{"formula": "tetragonal ZnSn2", "sg": "No. 140", "case": "Mg substituting for Zn, 1 out of 8", "xc": "r²SCAN", "a-axis length [angstrom]": 7.117, "c-axis lattice parameter [angstrom]": 5.531, "average nearest-neighbor distance at the 2-coordinate dopant site [angstrom]": 2.910, "ΔV_atom/V_atom [%]": 0.775}
{"formula": "monoclinic VIr2Te3Se3", "sg": "No. 8", "xc": "r²SCAN", "crystal density [g cm⁻³]": 8.668, "nearest-neighbor distance averaged over all atoms [angstrom]": 2.548, "a-axis length [angstrom]": 19.32, "lattice constant b [angstrom]": 3.915, "c-axis lattice parameter [angstrom]": 5.347, "β (conventional cell) [°]": 91.08}